Computed values

formula; symmetry; system; theory; remark; substitution energy E_sub [eV]
CdAl4As4S; R3m, No. 160; Ge-for-Al substitution (GeAl) (site 3 of 4), site fraction 1/16; optB86b-vdW; doubtful: it includes the strain energy of another functional's geometry; 1.7
B20 NiSi; -; Be-for-Si substitution (BeSi), site fraction 1/16; r2SCAN meta-GGA; -; -1.3
Mg3Ag4Al; R-3m; Zn substituting for Al, 1 in 4; DFT (PBEsol); -; 0.2
L12 PtCu3; -; Sb-for-Cu substitution (SbCu), site fraction 1/24; DFT (PBEsol); -; -0.4
AgCu2I4; P-42m, No. 111; Cd-for-Cu substitution (CdCu), site fraction 1/8; HSE06 hybrid DFT; doubtful: it includes the strain energy of another functional's geometry; -1.7
ZrAg5; P4/mmm, No. 123; Mg-for-Ag substitution (MgAg) (site 3 of 3), site fraction 1/20; r2SCAN+rVV10; -; -0.1
FrRb4H5; Immm; Cl substituting for H (site 1 of 3), 1 in 15; r2SCAN+D4; -; -3.8
Mg3Cd4S6Se; Cm, No. 8; Bi-for-S substitution (BiS) (site 2 of 6), site fraction 1/12; r2SCAN meta-GGA; -; 4.1
Ge3AsP2; C2/m, No. 12; Sb-for-Ge substitution (SbGe) (next to 1 Ge and 3 P), site fraction 1/18; PET-OMat-S+D3(BJ) (machine-learned potential); doubtful: it relaxed to a cell whose proportions differ from the given one's by over 8%; 0.8
Sr2PtNSb; P4/mmm, No. 123; Y-for-Sr substitution (YSr), site fraction 1/12; HSE06 hybrid DFT; -; -0.2
Ti2RhC; R-3m, No. 166; B-for-C substitution (BC), site fraction 1/7; r2SCAN+SOC; doubtful: it includes the strain energy of another functional's geometry; 1.5
La2Ir4NiGe3; P-4m2, No. 115; Ag-for-Ir substitution (AgIr) (site 2 of 3), site fraction 1/12; PET-OMAD-S (machine-learned potential); -; 1.2